Formula & Space group & Case & experiment & Functional & Remark & Result \\
\hline
rhombohedral titanium chromium carbide (Ti$_{2}$Cr$_{2}$C$_{3}$) & R$\bar{3}$m, no. 166 & (10$\bar{1}$1) surface plane, 12.7 Å slab & - & DFT (PBEsol) & - & net moment 0.1 μB/atom \\
tetragonal RuB (ruthenium monoboride) & I4$_{1}$md, no. 109 & (110) surface plane, 6.0 Å slab & - & DFT (r2SCAN) & - & density of states within about 0.2 eV of the Fermi level 0.634 states/eV per atom \\
hexagonal hafnium nickel silicide (HfNi$_{6}$Si$_{4}$) & P$\bar{6}$m2, no. 187 & neutral H at an interstitial site, 33 atoms/cell & - & DFT (PBEsol) & - & density of states within about 0.4 eV of the Fermi level 0.448 states/eV per atom \\
tetragonal Sr$_{2}$Cu$_{4}$GeP$_{3}$ & P$\bar{4}$m2, no. 115 & neutral missing Cu atom (site 2 of 3), 40-atom host supercell, chemical potentials taken from the elemental phases & - & MS-B86bl & doubtful: it includes the strain energy of another functional's geometry & defect formation energy 0.7 eV \\
tetragonal barium platinum gold arsenide (BaPtAuAs$_{2}$) & P4/nmm, no. 129 & neutral Pt-on-As antisite (5-fold site), 30 atoms/cell & - & HSE12s & - & density of states within about 0.4 eV of the Fermi level 0.326 states/eV per atom \\
monoclinic TaOCl$_{2}$Br & C2/m, no. 12 & neutral missing Ta atom, 30-atom host supercell, chemical potentials taken from the elemental phases & - & DFT (LDA) & doubtful: it includes the strain energy of another functional's geometry & defect formation energy 10.0 eV \\
monoclinic CuPdAu$_{10}$ intermetallic & C2/m, no. 12 & - & - & DFT (r2SCAN) & doubtful: it includes the strain energy of another functional's geometry & energy of formation 0.0 eV/atom \\
tetragonal AuCu$_{2}$Zn intermetallic & P4/mmm, no. 123 & - & - & DFT (LDA) & - & density of states within about 0.4 eV of the Fermi level 0.297 states/eV per atom \\
tetragonal GeSe$_{2}$ (germanium diselenide) & I$\bar{4}$2d, no. 122 & substitutional Ag on the Ge site, 1 out of 10 & undoped GeSe2 (amorphous): optical gap = 2.2 eV (optical absorption) & hybrid DFT (HSE06) & - & calculated widest gap near the Fermi level 1.662 eV; calculated gap between filled and empty levels 0.000 eV \\
MgCdSSe & P4/mmm & (110) surface, 10.9 Å film & - & DFT (PBEsol) & doubtful: the gap is so narrow that the bands may be crossed or inverted & calculated smallest direct gap 0.843 eV \\
MgScNiCu & F-43m & (110) surface, 4.4 Å film & - & DFT (r2SCAN) & - & density of states within about 0.2 eV of the Fermi level 0.847 states/eV per atom \\
In4AsPSb2 & I-4 & - & - & CAM-B3LYP & - & energy of mixing from In2PSb and In2AsSb in the I-42d structure 0.898 meV/atom \\